Calculated properties

Q: What does r²SCAN with HSE06 band edges give for a La₂Ni₃ contact to Si(110) (remark: this method failed its lab check)?
A: The n-SBH is 0.29 eV and the p-SBH is 0.82 eV.

Q: What does HSE06 + spin-orbit coupling give for the InP–InGaAs (In content 31.25%) heterointerface on a (001) InP substrate?
A: The conduction band offset E_c(In₀.₃₁₂₅Ga₀.₆₈₇₅As) − E_c(InP) is -0.281 eV, the valence band offset E_v(InP) − E_v(In₀.₃₁₂₅Ga₀.₆₈₇₅As) is -0.515 eV, the computed bandgap of InP is 1.384 eV and the computed bandgap of In₀.₃₁₂₅Ga₀.₆₈₇₅As is 0.589 eV.

Q: What does r²SCAN+rVV10 with HSE06 band edges give for the ZrN(100) (Fm3̄m)/Sc₂O₃(100) (Ia3̄) interface (remark: this method failed a lab check: a barrier's change between two metals on one substrate)?
A: The n-SBH is 1.42 eV and the p-SBH is 4.26 eV.

Task: estimate the dielectric-dependent PBE0 result for an a-AlO₁.₀₉N₀.₂₇/InGaAs₂ gate stack (remark: a learned potential made the glass; this method failed its lab check).
Answer: computed E_g (insulator) 5.923 eV

Task: estimate the DFT (r2SCAN) result for a LaZn₅ contact to AlN(0001).
Answer: interfacial energy 1.73 J/m^2

Task: estimate the DFT (r2SCAN) result for oxygen in an interstitial site at the Si(110)/C49-TiSi₂(021) interface (1.19 × 10¹⁴ atoms per square centimeter) (remark: another sort of site lies lower; the contact is strongly strained; an idealized interface; this method failed its lab check).
Answer: E(impurity at interface) − E(impurity in bulk Si) -1.63 eV, E_interface − E_bulk(C49-TiSi₂) of the dopant -3.41 eV and dopant partition energy in C49-TiSi₂ relative to the interior of silicon 1.78 eV

Q: What does r²SCAN+rVV10 with dielectric-dependent hybrid r²SCAN band edges give for CuAlTe₂(110) (I4̄2d) on a CuInSe₂(110) (I4̄2d) substrate?
A: The valence band offset E_v(CuAlTe₂) − E_v(CuInSe₂) is 0.27 eV.

Task: estimate the r²SCAN+rVV10 result for P42/ncm AuI(001) on P42/mcm AgTaF6(001).
Answer: work of interfacial separation 0.36 J/m^2, closest atomic contact across the interface 2.84 Å and interface dipole -1.33 eV